DFT results

When tetragonal Zn₂Li₂AsP (P-4m2, no. 115) is calculated with PBE, the crystal density is 4.135 g cm⁻³, the average nearest-neighbor distance is 2.521 angstrom, the mean bond length at the P site for 8-fold coordination is 2.516 angstrom and the mean bond length at the As site for 8-fold coordination is 2.560 angstrom.
When tetragonal Cr₂WMoSr₄O₁₂ (I4/mmm, no. 139) is calculated with LDA (remark: not the ground state), the crystal density is 6.681 g cm⁻³, the average nearest-neighbor distance is 2.052 angstrom, the cell length a is 5.486 angstrom, the lattice constant c is 15.30 angstrom, the mean bond length at the Mo site for 6-fold coordination is 1.944 angstrom and the mean bond length at the W site for 6-fold coordination is 1.928 angstrom.